Calculated properties

1. amorphous InGaZnO4 with 6.9 OH groups/nm², C atom (bonded to H and 2 C; one of 4 alike) of intact adsorbed InCp, coverage 0.86 per nm²: r2SCAN ΔSCF on r2SCAN+rVV10 geometries (remark: not checked against measurements; one small patch, and a learned potential made the glass; the surface is metastable, as it has a lower form; partly dissociated, with a bond stretched by over 18%) core-level C 1s binding-energy shift (relative to C bonded to H, 2 C and In in gaseous InCp) -1.34 eV, initial-state part of the C 1s shift (relative to C bonded to H, 2 C and In in gaseous InCp) 0.03 eV, final-state (screening) part of the C 1s shift (relative to C bonded to H, 2 C and In in gaseous InCp) -1.37 eV